We ran SOGGA on orthorhombic AuLaPd2 (001) in Pmma (13.7 Å film) and found that its work function is 3.81 eV.